Calculated properties

Q: What does vdW-DF-cx give for iridium on the nickel site ($\mathrm{Ir_{Ni}}$) in CsCl-type NiAl (1/16 substitution) (remark: doubtful: it includes the strain energy of another functional's geometry)?
A: The substitution energy E$_{sub}$ is -0.43 eV.

Task: estimate the r2SCAN+D3(BJ) result for silicon on the carbon site ($\mathrm{Si_{C}}$) (5-fold site) in ordered Cs$_{0.5}$Na$_{0.5}$C (Pbcm) (1/16 substitution).
Answer: substitution energy E$_{sub}$ 1.56 eV

Task: estimate the r2SCAN+SOC result for cesium on the barium site ($\mathrm{Cs_{Ba}}$) (next to 12 Ba) in ordered Ba$_{0.75}$Sr$_{0.25}$ (P-6m2) (1/27 substitution) (remark: doubtful: it includes the strain energy of another functional's geometry).
Answer: substitution energy E$_{sub}$ 0.57 eV

Task: estimate the PBEsol result for nickel on the zinc site ($\mathrm{Ni_{Zn}}$) (site 3 of 3) in Y$_2$Au$_3$Zn$_4$Al (P-4m2) (1/16 substitution).
Answer: substitution energy E$_{sub}$ -0.03 eV

Task: estimate the PET-OMAD-S (machine-learned potential) result for phosphorus on the tellurium site ($\mathrm{P_{Te}}$) (next to 1 Pd, 2 Pt and 1 Se) in PtPdTe$_2$Se$_2$ (Pc) (1/8 substitution).
Answer: substitution energy E$_{sub}$ -0.08 eV

Q: What does vdW-DF2 give for thallium on the indium site ($\mathrm{Tl_{In}}$) in Sr$_3$InCrO$_6$ (R-3c) (1/4 substitution) (remark: not the ground state; doubtful: it includes the strain energy of another functional's geometry)?
A: The substitution energy E$_{sub}$ is 2.18 eV.

Q: What does MACE-MPA-0 (machine-learned potential) give for Pb substituting for Ga (next to 3 Pd, 2 Pt and 6 Ti) in Ti2PtPdGa2 (P-6m2) (1 in 12)?
A: The substitution energy E$_{sub}$ is 1.73 eV.

Q: What does PET-OMat-S (machine-learned potential) give for zinc on the indium site ($\mathrm{Zn_{In}}$) (site 1 of 3) in In$_5$Al$_2$As$_7$ (I-4m2) (1/10 substitution)?
A: The substitution energy E$_{sub}$ is 0.36 eV.

Task: estimate the HSE06 result for palladium on the platinum site ($\mathrm{Pd_{Pt}}$) in Pt$_2$CuIn$_4$ (R-3m) (1/8 substitution).
Answer: substitution energy E$_{sub}$ 0.25 eV

Task: estimate the HSE06 result for tin on the indium site ($\mathrm{Sn_{In}}$) (4-fold site) in ScIn$_2$S$_4$ (Imma) (1/8 substitution) (remark: doubtful: it includes the strain energy of another functional's geometry).
Answer: substitution energy E$_{sub}$ 0.07 eV

Q: What does r2SCAN give for Li substituting for Ag in PtAgCu8Al2 (P1) (1 in 4)?
A: The substitution energy E$_{sub}$ is -0.60 eV.

Q: What does LDA give for Ni substituting for Pt in Pt3In8Ga (Pm-3m) (1 in 6) (remark: doubtful: it includes the strain energy of another functional's geometry)?
A: The substitution energy E$_{sub}$ is 1.03 eV.

Q: What does r2SCAN+SOC give for cadmium on the tin site ($\mathrm{Cd_{Sn}}$) in Nb$_6$FeSn$_2$ (P31m) (1/6 substitution) (remark: doubtful: it includes the strain energy of another functional's geometry)?
A: The substitution energy E$_{sub}$ is 1.42 eV.

Task: estimate the PBEsol result for Y substituting for Ti in tetragonal SrTiO3 (I4/mcm) (1 in 8).
Answer: substitution energy E$_{sub}$ 2.85 eV

Q: What does r2SCAN give for hafnium on the vanadium site ($\mathrm{Hf_{V}}$) in Nb$_6$VAl (Pm-3) (1/4 substitution)?
A: The substitution energy E$_{sub}$ is 0.22 eV.

Q: What does r2SCAN+D3(BJ)-ATM give for Pt substituting for Si in SiO2 (P6322) (1 in 12)?
A: The substitution energy E$_{sub}$ is 11.77 eV.

Q: What does PET-MAD-S 1.6+D3(BJ) (machine-learned potential) give for magnesium on the indium site ($\mathrm{Mg_{In}}$) (site 2 of 5) in In$_5$GaP$_4$Sb$_2$ (Cm) (1/15 substitution)?
A: The substitution energy E$_{sub}$ is -0.11 eV.

Task: estimate the N12 result for selenium on the sulfur site ($\mathrm{Se_{S}}$) (site 1 of 4) in Bi$_3$InS$_6$ (Cmc2$_1$) (1/24 substitution) (remark: doubtful: it includes the strain energy of another functional's geometry).
Answer: substitution energy E$_{sub}$ 0.04 eV

Q: What does r2SCAN+rVV10 give for iron on the rhodium site ($\mathrm{Fe_{Rh}}$) (next to 7 Mg, 6 Rh and 1 V) in Mg$_3$VRh$_4$ (R-3m) (1/16 substitution)?
A: The substitution energy E$_{sub}$ is 2.42 eV.

Task: estimate the r2SCAN result for molybdenum on the zirconium site ($\mathrm{Mo_{Zr}}$) in Hf$_3$Zr$_3$IrSb$_2$ (P31m) (1/9 substitution).
Answer: substitution energy E$_{sub}$ 2.02 eV

Q: What does optB88-vdW give for Br substituting for Te (site 4 of 4) in Sn4AsTe7 (P-3m1) (1 in 21) (remark: doubtful: it includes the strain energy of another functional's geometry)?
A: The substitution energy E$_{sub}$ is -1.40 eV.

Task: estimate the r2SCAN result for Ge substituting for P (site 4 of 6) in Ga7P6As (Cm) (1 in 12).
Answer: substitution energy E$_{sub}$ 1.75 eV

Q: What does AM05 give for Sb substituting for Ti in FeB-type TiSi (Pnma) (1 in 16) (remark: doubtful: it includes the strain energy of another functional's geometry)?
A: The substitution energy E$_{sub}$ is 4.88 eV.

Task: estimate the PET-OMat-S (machine-learned potential) result for zinc on the copper site ($\mathrm{Zn_{Cu}}$) in LaCuO$_3$ (Imma) (1/8 substitution).
Answer: substitution energy E$_{sub}$ -1.05 eV